Computed values

GGA-PBEsol predicts that AcCsNb$_2$O$_7$ (P4/mmm) (temperature: 300) has a lattice thermal conductivity along c at 300 K by the Boltzmann equation in PBEsol of 0.73 W/(m K). r²SCAN gives a (112) slab of MoTa$_2$Ti (Immm) a surface energy of 2.50 J/m2. r²SCAN gives the (103) surface of BaCu3Se3 (Immm) a surface energy of 0.28 J/m2. r²SCAN predicts that BCHf$_2$ (Cmcm) has a magnetic moment of 0.00 μB/atom. r²SCAN gives a (021) slab of N$_2$Pb$_3$Sr$_7$ (Pmna) a work function of 2.55 eV. r²SCAN predicts that Ag$_2$GeIn$_2$S$_6$ (Cc) has an electronic permittivity by r2SCAN of 6.18. r²SCAN gives Al4Sb3As (I-42m) a formation energy of -0.34 eV/atom. r²SCAN predicts that half-Heusler PdSbY has a density of 7.41 g/cm³, an energy above competing phases of -141 meV/atom and a cohesive energy of 4.83 eV/atom. r2SCAN+rVV10 gives hexagonal Pd2Ge (P-62m) a formation energy of -0.54 eV/atom. HSE predicts that O$_8$SiZr$_3$ (I$\bar{4}$2m) has a calculated least direct gap of 5.91 eV, a density of 5.59 g/cm³ and an energy above competing phases of 55 meV/atom. harmonic phonons in HSE06 (as a correction to r2SCAN's) gives HfMgO$_3$ (R3c) a root-mean-square displacement of O along one axis at 298 K by HSE06 of 0.071 Å and a mean frequency of O's phonons by HSE06 of 450 cm⁻¹. Boltzmann equation in r2SCAN gives Mg$_2$S$_3$Zn (Cmc2$_1$) (temperature: 300) a mean lattice thermal conductivity in r2SCAN at 300 K of 14.1 W/(m K), a lattice thermal conductivity in its worst direction at 300 K by the Boltzmann equation in r2SCAN of 12.75 W/(m K), a ratio of the best direction's lattice thermal conductivity to the worst's at 300 K by the Boltzmann equation in r2SCAN of 1.25, a mean width of the phonons, as a share of their frequency, at 300 K by the Boltzmann equation in r2SCAN of 0.87 % and a share of the lattice thermal conductivity that is tunnelling between modes at 300 K by the Boltzmann equation in r2SCAN of 1.18 %. r²SCAN gives wurtzite-derived Mg$_2$N$_3$Sb a lattice thermal conductivity in its best direction at 300 K by the Boltzmann equation in r2SCAN of 47.82 W/(m K), a mean lattice thermal conductivity with one isotope of each element at 300 K by the Boltzmann equation in r2SCAN of 43.19 W/(m K), a share of the heat-carrying phonons' scattering that is by four-phonon collisions at 300 K by the Boltzmann equation in r2SCAN of 2.4 %, a free path beyond which half of the heat is carried at 300 K by the Boltzmann equation in r2SCAN of 276.3 nm, a lattice thermal conductivity along a at 300 K by the Boltzmann equation in r2SCAN of 38.33 W/(m K) and a lattice thermal conductivity along b at 300 K by the Boltzmann equation in r2SCAN of 38.87 W/(m K). r2SCAN+rVV10 gives Al$_6$C$_3$N$_2$ (R$\bar{3}$m) a density of 3.16 g/cm³, an energy above competing phases of 56 meV/atom and a cohesive energy of 5.71 eV/atom. Experimentally, it has a density of 3.04 g/cm³. r²SCAN predicts that Fe$_3$ScSi$_2$ (P6/mmm) has a largest atomic moment of 2.21 μB, a magnetisation of 0.00 T, a size of the spin polarisation at Fermi level of 0.00 % and a lead of parallel spins over the best other order of -81 meV per magnetic atom. r²SCAN predicts that Sc2O2S (P63/mmc) has a bulk modulus of 151 GPa.